First-principles data

Sc$_{6}$Al$_{2}$N (space group No. 225), compare: mixture
functional: LDA against the same mixture relaxed again
energy above the competing phase assemblage in the local-density approximation: 33 meV per atom

Zr$_{9}$O$_{10}$ (space group No. 5), compare: mixture
functional: LDA against the same mixture relaxed again
energy above the competing phase assemblage in the local-density approximation: 28 meV per atom